Simulation summary

L21 TiMn2Al by r2SCAN (remark: doubtful) -> total magnetic moment per atom 0.83 μ_B/atom
Mn14FeCo (P4/mmm, no. 123), neutral V_Mn center (site 2 of 5), 32-atom cell, from the pure elements by PBEsol (remark: doubtful: two programs disagree under PBEsol) -> ΔEf 2.68 eV
ZrPtGe (P63mc), (11-20) surface, 8.6 Å film by optPBE-vdW -> electron work function 4.63 eV
Zr2AgIn (P4/mmm, no. 123) by vdW-DF-C09 (remark: doubtful: it includes the strain energy of another functional's geometry) -> formation energy -0.23 eV atom⁻¹
LaAgW2O8 (I-4, no. 82) by LDA -> calculated bandgap 2.80 eV
Ag2BiSbF8 (I4/mmm) by HSE06 -> electron band mass 0.51 m₀
SrPdF6 (R-3), S substituting for F, 1 in 24 by WC -> net μ_spin per cell 1 μ_B, largest local magnetic moment (spin contribution) 0.467 μ_B
LaScPt2Ge2 (P-3m1) by PET-OMAD-S (machine-learned potential) -> compression modulus 117 GPa
Hf2PtS6 (P-3m1, no. 164), neutral V_Hf center, 36-atom cell, from the pure elements by SevenNet-0+D3(BJ) (machine-learned potential) -> ΔEf 7.98 eV
MoMn2Ga (P4/mmm, no. 123), W_Mo center, 25% W by PBEsol+DMFT -> largest screened d-shell local moment in the paramagnetic phase 0.643 μ_B, maximum short-time (τ = 0) d-shell moment 2.063 μ_B
TaMoSi(001) slab (Pnma, no. 62), 8.0 Å film by r2SCAN -> electron work function 4.59 eV
SrRhSn (P4/nmm, no. 129), neutral V_Sn center, 24-atom cell by r2SCAN -> electronic density of states near the Fermi level (within about 0.4 eV) 0.690 states/eV per atom
CuSn4 (P4/nbm), (101) surface, 6.4 Å film by HSEsol -> calculated bandgap 0.00 eV
ordered In0.2Al0.8As0.5Sb0.5 (P1, no. 1), P_As center (site 2 of 5), 1 in 10 by r2SCAN -> a-axis length 4.240 angstrom, lattice parameter b 7.354 angstrom, unit-cell parameter c 17.49 angstrom, average of the 4 shortest interatomic distances from the doping site 2.454 angstrom, change in cell volume per atom -0.536 %
Rh5Ge2Si (Pbam, no. 55), Ga_Si center, 1 in 4 by r2SCAN -> a-axis length 5.417 angstrom, lattice parameter b 10.29 angstrom, unit-cell parameter c 3.966 angstrom, average of the 8 shortest interatomic distances from the doping site 2.531 angstrom, change in cell volume per atom 0.116 %
Ca2Pt3InGa4 (P-4m2, no. 115), neutral In_Ca center, 30-atom cell, from the pure elements by MACE-MPA-0 (machine-learned potential) -> ΔEf 2.13 eV
BaNiO3 (P6_3mc, no. 186), Cd_Ni center, 1 in 6 by SCAN+rVV10 -> net μ_spin per cell 1.999 μ_B, largest local magnetic moment (spin contribution) 0.245 μ_B
NbWMo2 (Fm-3m, no. 225), neutral Mo_W center, 32-atom cell, from the pure elements by r2SCAN+SOC -> ΔEf 0.05 eV
CaIrSn3(100) slab (I4mm, no. 107), 7.1 Å film by r2SCAN+SOC (remark: doubtful: the cells may differ in a second way, such as a distortion that only some of them made, so their differences needn't come from the stated change) -> surface energy γ 0.73 J m⁻²
MgCuO2 (Cmme, no. 67), Ag_Cu center, 1 in 8 by r2SCAN -> a-axis length 6.065 angstrom, lattice parameter b 8.312 angstrom, unit-cell parameter c 3.040 angstrom, average of the 4 shortest interatomic distances from the doping site 2.196 angstrom, change in cell volume per atom 2.280 %
Au3Ag3Ga (P63/m), Cd substituting for Ga, 1 in 4 by r2SCAN -> a-axis length 7.659 angstrom, unit-cell parameter c 4.769 angstrom, average of the 12 shortest interatomic distances from the doping site 2.911 angstrom, change in cell volume per atom 0.775 %
Ca2LaZn2Ga2 (R-3m, no. 166), neutral Ga_Zn center, 28-atom cell, from the pure elements by r2SCAN -> ΔEf -0.40 eV
Y4Zr2As5P (Cm) by LDA (remark: doubtful: it includes the strain energy of another functional's geometry) -> formation energy -1.53 eV atom⁻¹
In2Cu2Sn(001) slab (C2/c, no. 15), 5.7 Å film by PBEsol -> surface energy γ 0.67 J m⁻²
IrNi2Sb6 (P-31m, no. 162), Pt_Ni center, 1 in 6 by LDA -> electronic density of states near the Fermi level (within about 0.4 eV) 0.360 states/eV per atom
Mg4IrPdGe2 (P-6m2, no. 187), neutral V_Pd center, 32-atom cell by optB88-vdW -> electronic density of states near the Fermi level (within about 0.4 eV) 0.224 states/eV per atom
LaNi9In2 (P4/mbm, no. 127) by optPBE-vdW -> electronic density of states near the Fermi level (within about 0.4 eV) 1.276 states/eV per atom, spin polarisation of the electronic states near the Fermi level -11.40 %, largest local magnetic moment (spin contribution) 0.148 μ_B
Li2IrBr5Cl (P1, no. 1) by r2SCAN+D3(BJ) -> formation energy -1.17 eV atom⁻¹
ZrPt8(110) slab (I4/mmm, no. 139), 11.9 Å film by SevenNet-0 (machine-learned potential) -> surface energy γ 1.31 J m⁻²
V2WFe (Fm-3m, no. 225), neutral Vac_W center, 32-atom cell, from the pure elements by BEEF-vdW -> ΔEf 1.68 eV
Sn2Si5 (C2/m, no. 12) by PBEsol -> compression modulus 72 GPa
Rb2CuAuCl6 (I4/mmm), (100) surface, 7.0 Å film by LDA -> valence band maximum below the vacuum level 6.38 eV